Q: What does r2SCAN meta-GGA give for Co2PdSe4 (Fd-3m)?
A: The ε$_{2}$^inter(3 eV) is 12 and the ε$_{2}$^inter(5 eV) is 2.8.

Q: What does r2SCAN meta-GGA give for Ag1 Au1 La1 Y1 (No. 38)?
A: The unscreened intraband plasma energy is 3.39 eV, the minimum principal-axis bare plasma energy ħω_p,min is 3.22 eV, the lowest bulk plasmon energy is 10.88 eV, the quasi-static Q$_{LSPR}$ (−ε$_{1}$/ε$_{2}$) at 633 nm is 0.75, the fraction of incident sunlight absorbed by an opaque specimen is 38 % and the visible light transmittance of a 10 nm film is 42 %.